Computed values

CsP4F13 (I-4, no. 82) by PBEsol (remark: without LO-TO splitting) => highest-frequency Γ mode without LO–TO splitting 815 cm⁻¹
Zr2SrBaO6 (Amm2, no. 38) by PBEsol (remark: without LO-TO splitting) => highest-frequency Γ mode without LO–TO splitting 765 cm⁻¹